Computed values

According to PBEsol+U, ordered Mg0.5Cd0.25Zn0.25O (space group P-42m, No. 111) has an electron band mass of 0.24 mₑ.